Q: What does r2SCAN+SOC give for a neutral N interstitial in hP16-WB₃ (48-atom host supercell)?
A: The electronic density of states near the Fermi level (within about 0.4 eV) is 0.150 states/eV per atom.